Computed values

GAM predicts that the (110) surface of MgTaIrZn (F-43m) (13.3 Å film) has a WF of 4.21 eV.
OFR2 predicts that a neutral Sc vacancy in tetragonal ScPd5S (P4/mmm, #123) (28-atom supercell, referenced to the pure elements) (remark: doubtful: it includes the strain energy of another functional's geometry) has a formation energy E_f of 4.60 eV.